| compound | space group | method | calculated density [g/cc] | energy above the lowest-energy combination of other phases [meV/atom] | atomisation energy per atom [eV atom⁻¹] | total density of states (TDOS) at E_F [per eV per atom] |
|---|---|---|---|---|---|---|
| Ba2IrO4 | No. 139 | DFT-r2SCAN | 8.19 | 14 | 5.35 | 0.38 |